DFT results

Within WC, KBr3 (R-3m) is found to have an elastic constant C11 of 11.24 GPa, an elastic constant C12 of 12.07 GPa, an elastic constant C13 of 12.65 GPa, an elastic constant C33 of 27.40 GPa and an elastic constant C44 of -0.01 GPa.
Within r²SCAN+D3(BJ), CClP (I4mm) is found to have an elastic constant C11 of 3.43 GPa, an elastic constant C12 of 5.28 GPa, an elastic constant C13 of 1.11 GPa, an elastic constant C33 of 14.12 GPa and an elastic constant C44 of -1.29 GPa.
Within PET-OMat-S (machine-learned potential), Cu3Si (Fm-3m) (on the lattice of Fe3Si) is found to have an elastic constant C11 of 218.3 GPa, an elastic constant C12 of 232.8 GPa and an elastic constant C44 of 128.5 GPa.
Within MACE-MPA-0 (machine-learned potential), Ga2Ru2Sr (I4/mmm) is found to have an elastic constant C11 of 77.29 GPa, an elastic constant C12 of 27.79 GPa, an elastic constant C13 of 50.03 GPa, an elastic constant C33 of 106.3 GPa and an elastic constant C44 of -5.95 GPa.
Within r²SCAN, AuCo7 (Fm-3m) (remark: doubtful: the cell is unstable against strain in DFT) is found to have an elastic constant C11 of 174.0 GPa, an elastic constant C12 of 197.6 GPa and an elastic constant C44 of 125.6 GPa.
PbBa3O5 (P-43m) was studied in r²SCAN (remark: doubtful: the cell is unstable against strain in DFT), where its elastic constant C11 equals 76.44 GPa, its elastic constant C12 equals 62.49 GPa and its elastic constant C44 equals -1.98 GPa.
Within SevenNet-l3i5 (machine-learned potential), AuPF6 (Fm-3m) is found to have an elastic constant C11 of 25.80 GPa, an elastic constant C12 of 32.48 GPa and an elastic constant C44 of 0.66 GPa.
BiSnCsBr6 (P312) was studied in r²SCAN, where its elastic constant C11 equals 17.01 GPa, its elastic constant C12 equals 14.21 GPa, its elastic constant C13 equals 8.05 GPa, its elastic constant C33 equals 8.07 GPa and its elastic constant C44 equals 4.79 GPa.